First-principles data

[r2SCAN] tungsten (W) (Pm3̄n), Ta diffusing by the vacancy mechanism, W-site substitutional–vacancy pair, vacancy also on the W site: Bader charge of Ta (at the transition state) = 0.73 e, magnetic moment of Ta (at the transition state) = 0 μB, relaxation volume (at the transition state) = -4.0 Å³, shortest Ta-W distance (at the transition state) = 2.54 Å
[r2SCAN on r2SCAN+rVV10 geometries] distorted cubic TaN(100) without adsorbates, surface Ta atom (bonded to 5 N, and to C of the adsorbate; 0.6 Å below the adsorbate-free surface's top heavy atom; one of 2 alike) beside intact adsorbed CoCp2, adsorbed at an areal density of 0.65/nm² (remark: the thin slab distorts; the surface is metastable, as it has a lower form; partly dissociated, with a bond stretched by over 18%): Bader charge of Ta (ground state) = 1.90 e, Bader charge of Ta (with the core hole, counting its charge) = 1.38 e
[r2SCAN] palladium silicide (Pd₂Si) (P6̄2m), Taᵢ diffusion: Bader charge of Ta (at the transition state) = 1.40 e, magnetic moment of Ta (at the transition state) = 0 μB, relaxation volume (at the transition state) = 30.5 Å³, shortest Ta-Si distance (at the transition state) = 2.48 Å, shortest Ta-Pd distance (at the transition state) = 2.51 Å
[r2SCAN on r2SCAN+rVV10 geometries] SiO₂ (amorphous, dried, strained and exposed Si, free OH: 1.4/nm²), Ta atom (bonded to 5 N, and to O of the surface) of intact adsorbed Ta(NMe2)5, adsorbed at an areal density of 0.69/nm² (remark: one small patch, and a learned potential made the glass; the surface is metastable, as it has a lower form; at best metastable, as a reacted form is lower): Bader charge of Ta (ground state) = 2.62 e, Bader charge of Ta (with the core hole, counting its charge) = 2.31 e, adsorbate's gain of Bader electrons with the core hole (which overstates the charge transfer) = 0.17